Calculated properties

| Crystal | Symmetry | System | Method | Remark | Result |
|---|---|---|---|---|---|
| SnSiC2 | P-4m2 | -1.5% biaxial strain in the (110) plane | MACE-MPA-0 (machine-learned potential) | - | wavenumber of the lowest-lying optical phonon at the Brillouin zone centre (negative if imaginary) 195.1 1/cm |
| rhombohedral BaSrNF | R3m, #160 | - | GGA-PBEsol | doubtful | reciprocal of the direction-averaged inverse hole effective mass 3.876 m₀ |